DFT results

Cd3Zn3SeTe5 in P3m1, +1% uniaxial strain along [0001] by r2SCAN meta-GGA -> lowest q = 0 optical phonon frequency ν_opt (minus sign if imaginary) 20.70 cm^-1
orthorhombic Ti-Nb-W-Ag compound TiNbWAg in Pmmm, orthorhombic by GGA-PBEsol -> VRH Poisson's ratio 0.343, longitudinal wave velocity of the polycrystalline aggregate 5.042 km s⁻¹, polycrystalline transverse sound velocity 2.464 km s⁻¹, θ_D from elastic constants 324.7 K
tetragonal MgRh2Si (magnesium rhodium silicide) in P4/mmm, tetragonal by MACE-MPA-0 (machine-learned potential) -> formation energy -0.8 eV per atom
tetragonal La-Ni-Pt-Bi compound La2NiPtBi2 in P-4m2, tetragonal by r2SCAN meta-GGA -> highest Γ-point phonon frequency of the simulation cell 156.2 cm^-1, energy of mixing ΔE_mix (reference states: LaNiBi and LaPtBi, both in space group F-43m) 10.55 meV per atom
tetragonal Fr2AsOCl4F in I4mm, tetragonal by PET-MAD-S 1.6 (machine-learned potential) -> highest Γ-point phonon frequency of the simulation cell 819.9 cm^-1, energy of mixing ΔE_mix (reference states: Fr2AsOF5 and Fr2AsOCl5, both in space group I4mm) 18.97 meV per atom
HgMg3STe3 in P3m1 by HSE12 -> calculated minimum direct energy gap 1.637 eV, reciprocal of the direction-averaged inverse hole effective mass 0.295 m₀
tetragonal Zr2Pt2GaSb (zirconium platinum gallium antimonide) in I-42d, tetragonal, +1.6% uniaxial strain along [110] by r2SCAN meta-GGA -> lattice parameter a 6.334 Å, unit-cell edge length c 12.48 Å, ρ 10.13 g/cm3, average nearest-neighbor distance ⟨d_NN⟩ 2.682 Å, shortest Pt–neighbor distance in the first coordination shell 2.660 Å, longest Pt–X distance (X = first-shell neighbor) 2.803 Å
cubic Au3Ge (gold germanide) in Pm-3m, cubic by GGA-PBEsol -> density of states within about 0.2 eV of the Fermi energy 0.287 states/eV per atom, modulus of rigidity (Hill average) 8.77 GPa, E_VRH 25.78 GPa, second-order elastic constant C11 148.3 GPa, second-order elastic constant C12 131.9 GPa, second-order elastic constant C44 9.16 GPa
trigonal SrMg5P4 (strontium magnesium phosphide) in P-3m1, trigonal by SG4 -> formation energy -0.8 eV per atom
Ti6CSb2 in P-62m by HSE06 hybrid DFT -> density of states within about 0.2 eV of the Fermi energy 0.536 states/eV per atom
L10 AuCu, -1% uniaxial strain along [110] by HSE06 hybrid DFT -> lowest q = 0 optical phonon frequency ν_opt (minus sign if imaginary) 130.3 cm^-1
ZnHgO2 in C2/c, -3% biaxial strain in the (001) plane by GGA-PBEsol (remark: doubtful) -> average high-frequency dielectric constant 7.192, static refractive index n(0) averaged over directions 2.682
Zr3VO in Pm-3m by HSE06 hybrid DFT -> formation energy -1.0 eV per atom
monoclinic ordered Mg0.25Zn0.25Cd0.5Te in Cm, monoclinic, -1.5% biaxial strain in the (010) plane by HSE06 hybrid DFT -> calculated bandgap 2.0 eV
MgHg3Se3Te in P3m1 by MACE-MPA-0 (machine-learned potential) -> average volume per atom 32 Å3/atom
tetragonal Li3CuCl4 (lithium copper chloride) in I-42m, tetragonal by r2SCAN meta-GGA -> lowest q = 0 optical phonon frequency ν_opt (minus sign if imaginary) 71.46 cm^-1, average high-frequency dielectric constant 2.766, static refractive index n(0) averaged over directions 1.663, birefringence (n_e − n_o) -0.002